Computed values

Formula; Symmetry; System; Method; Remark; Result
V2Nb2CN3; P1, No. 1; -; GGA-PBE; -; density of states within about 0.4 eV of the Fermi energy 0.505 states/eV per atom
In4Sb3P; P-43m, No. 215; Zn at the In position, dopant: Zn, 12.5%; GGA-PBE; -; "lattice parameter along the a axis 6.396 Å; ⟨d_NN⟩ (dopant site, 4-fold coordination) 2.636 Å; relative change in mean atomic volume -3.444 %"
WNbS2Se2; P3m1, No. 156; N at the S position (next to 3 Nb), 1-in-8 replacement; vdW-DF-C09; doubtful: it includes the strain energy of another functional's geometry; energy of substitution 0.88 eV
VHfO4; Pmn21, No. 31; neutral vanadium-on-Hf antisite defect, periodic cell with 24 atoms; r²SCAN; -; "mean radial displacement of the defect's first coordination shell (positive outward) -0.085 Å; largest host-atom relaxation distance 0.232 Å"
HgZnCd2Mg2Te6; C2, No. 5; -; GGA-PBE; -; formation energy -0.50 eV/atom
BiTeI (bismuth tellurium iodide); P3m1, No. 156; neutral Bi vacancy defect, periodic cell with 27 atoms; r2SCAN+D3(BJ); -; "net magnetic moment of the simulation cell (spin only) 3.002 Bohr magnetons; maximum site-projected spin moment 0.410 Bohr magnetons"
AlIn2Sb3; Cm, No. 8; Ti at the In position (site 4 of 4), dopant: Ti, 12.5%; DFT-LDA; -; "net magnetic moment of the simulation cell (spin only) 1 Bohr magnetons; maximum site-projected spin moment 1.063 Bohr magnetons"
NiAs-type SnAu; -; neutral Au vacancy defect, Sn-rich limit, 32-atom supercell; GGA-PBEsol; doubtful; defect formation enthalpy ΔH_f 0.20 eV
Ge4Te3S; Pm-3m, No. 221; -; PET-MAD-S 1.6 (machine-learned potential); -; "polycrystalline shear modulus in the Voigt-Reuss-Hill approximation 38.85 GPa; Young's modulus (Voigt–Reuss–Hill average) 94.32 GPa; highest Gamma-point phonon wavenumber of the calculated cell 111.3 1/cm; Voigt-Reuss-Hill Poisson ratio ν_VRH 0.214; longitudinal wave speed c_L in a polycrystal 4.280 km s⁻¹; transverse wave speed c_T in a polycrystalline solid 2.583 km s⁻¹"
CuLaSbO; P4/nmm, No. 129; -; PBE+D3(BJ); -; density of states within about 0.2 eV of the Fermi energy 0.320 states/eV per atom
anti-rutile dititanium nitride (001); -; 9.1 Å thick film; GGA-PBE; -; vacuum work function 3.16 eV
Mo2SeTe3; -; sheet; GGA-PBEsol; -; "lattice parameter along the a axis 3.347 Å; cell parameter along the b axis 6.145 Å; avg. NN distance r_NN 2.660 Å; z_max − z_min of the atomic positions 4.116 Å; average distance d_avg from Mo to the 8 nearest atoms 2.731 Å"
PbAg (110); Pm-3m, No. 221; 10.3 Å thick film; GGA-PBE; -; γ_surf 0.40 J m⁻²
ZrB2 (zirconium boride); -; (11-20)-cut slab, thickness: approx. 8 Å; rev-vdW-DF2; -; density of states within about 0.2 eV of the Fermi energy 0.461 states/eV per atom
TiHfPb2O6; I4/m, No. 87; -; SevenNet-l3i5 (machine-learned potential); -; formation energy -2.42 eV/atom
TiSi (titanium monosilicide); Cmmm, No. 65; (010) surface plane, 6.2 Å thick film; GGA-PBE; -; vacuum work function 3.63 eV